Calculated properties

* trigonal ordered Ta<sub>0.5</sub>Nb<sub>0.5</sub>N (P3m1): TPSS density of states within about 0.2 eV of the Fermi level 0.246 states/eV per atom, mean Fermi velocity 3.318 10⁵ m/s
* monoclinic ordered Sn<sub>0.5</sub>Si<sub>0.5</sub>O<sub>2</sub> (P2), uniaxial strain ε = -2% along [010]: r2SCAN meta-GGA calculated band gap 2.8 eV
* CaCl2-type vanadium dioxide (Pnnm): SCAN (remark: doubtful: it includes the strain energy of another functional's geometry) formation energy -2.7 eV per atom; vs measured: VO2 (P21/c): formation enthalpy = -716.1 kJ/mol (298 K)
* orthorhombic CoPtSi<sub>2</sub> (Pmn2<sub>1</sub>): MACE-MPA-0 (machine-learned potential) shear modulus (Hill average) 85.91 GPa, Young's modulus (Hill average) 224.2 GPa, Poisson's ratio (Hill average) 0.305, longitudinal speed of sound in a polycrystal 5.668 km/s, transverse speed of sound in a polycrystal 3.002 km/s, elastic Debye temperature 419.5 K
* hexagonal beryllium (P6<sub>3</sub>/mmc), +0.8% (0001) biaxial strain: DFT (PBEsol) lowest optical phonon at the zone centre (negative if imaginary) 469.9 cm⁻¹
* trigonal Ga<sub>2</sub>In<sub>2</sub>SSe<sub>3</sub> (P3m1): DFT-LDA volume 25 Å³ per atom
* distorted 1T-niobium ditelluride, +0.8% (001) biaxial strain: PBE+D3(BJ) density of states within about 0.2 eV of the Fermi level 0.407 states/eV per atom, energy relative to the unstrained cell 0.908 meV/atom, mean in-plane stress, positive in tension 1.013 GPa
* AlCu (R-3m): DFT (PBE) (remark: doubtful) mean Fermi velocity 7.697 10⁵ m/s
* orthorhombic Ti<sub>3</sub>Ba<sub>4</sub>O<sub>10</sub> (Cmce), uniaxial strain ε = -0.75% along [010]: DFT (PBEsol) volume 14 Å³ per atom
* tetragonal Al<sub>2</sub>CuNi (P4/mmm), +1% (001) biaxial strain: MACE-MPA-0 (machine-learned potential) volume 13 Å³ per atom
* Sr2BiNbO6 (Pmm2), on the lattice of Ba2BiNbO6: MS2 (remark: doubtful) electron effective mass 2.10 electron masses
* Ni2Cu5 (C2/m), -3% biaxial strain in the (001) plane, other dimensions held: PW91 calculated band gap 0.0 eV
* MnRh2NiAl4 (Cmmm): DFT (PBEsol) density 7.008 g/cm³, mean distance to the nearest neighbour 2.514 Å, lattice constant a 5.807 Å, lattice constant b 11.75 Å, lattice constant c 5.935 Å, mean distance from the Rh site to its 8 nearest neighbours 2.561 Å
* Zr3Ta3Sb4 (Amm2): rev-vdW-DF2 (remark: doubtful: it includes the strain energy of another functional's geometry) formation energy -0.2 eV per atom
* WCrN2 (P-3m1), on the lattice of WMoN2: DFT (PBE) density of states within about 0.2 eV of the Fermi level 0.719 states/eV per atom, mean Fermi velocity 3.241 10⁵ m/s, spin polarisation near the Fermi level 45.32 %, largest spin moment on one atom 1.357 μB
* Ge2SeTe (P21/m), +2.4% shear strain between [010] and [100]: DFT-LDA energy relative to the unstrained cell 2.764 meV/atom, shear stress 1.532 GPa